1. TaFeIrNi (Pmmm): PET-OMat-S (machine-learned potential) B_0 208 GPa
2. Pd2Cu3Ni2 (R3m): EAM (force field) B_0 136 GPa